Computed values

1. H2Si6CO11 (space group Cm): r²SCAN+rVV10 magnetic moment per atom 0.00 Bohr magnetons per atom